Simulation summary

Calculations on BaPtC3 (P6/mmm) with r²SCAN yield a formation enthalpy of -0.38 eV per atom.
As measured, RbBH4 (Fm-3m) has a formation enthalpy of -246 kJ/mol (298 K). With r²SCAN, we obtain for RbBH4 (P42/nmc) a formation enthalpy of -0.45 eV per atom.
With r²SCAN, we obtain for BeI6Rb2Sr (Pnma) a formation enthalpy of -1.46 eV per atom.
With r²SCAN+rVV10, we obtain for LaCu3PO (P4/nmm) a formation enthalpy of -1.32 eV per atom.